Computed values

* Hf2Pd9Ga (P4/mmm): r²SCAN perceptual lightness L* 82, a* (CIELAB colour) -1, b* -1, colour coordinate C* (CIELAB) 1
* HfZr2Bi3 (Cmcm): r2SCAN+rVV10 perceptual lightness L* 76, a* (CIELAB colour) -1, b* 4, colour coordinate C* (CIELAB) 4